Simulation summary

reaction MoCp(CO)* → Mo(Cp)* + CO* on Mo(321) by rev-vdW-DF2 (remark: the barrier may be far too high, as the path may not begin at the reactant's lowest pose) -> molybdenum-carbon distance in the activated complex (bond being broken) 2.83 Å, ν_imag of the transition state (magnitude, slab frozen) 94 cm^-1, net Bader charge of the adsorbate at the transition state -2.18 e, ΔZPE‡ (forward) -0.20 eV
fragmentation of adsorbed Mo(CO)₄ into Mo(CO)₃ and CO adspecies on Si-terminated t-MoSi₂(112) by rev-vdW-DF2 -> molybdenum-carbon distance in the activated complex (bond being broken) 2.63 Å, ν_imag of the transition state (magnitude, slab frozen) 103 cm^-1, net Bader charge of the adsorbate at the transition state -0.64 e, ΔZPE‡ (forward) -0.01 eV
reaction Mo(cyclo[CCHCHCHCHCH])(C6H6)* → Mo(C6H6)* + cyclo[CCHCHCHCHCH]* on Mo/N-terminated β-Mo2N(001) by rev-vdW-DF2 (remark: a much lower path may exist) -> molybdenum-carbon distance in the activated complex (bond being broken) 2.79 Å, ν_imag of the transition state (magnitude, slab frozen) 65 cm^-1, net Bader charge of the adsorbate at the transition state -1.62 e, ΔZPE‡ (forward) 0.01 eV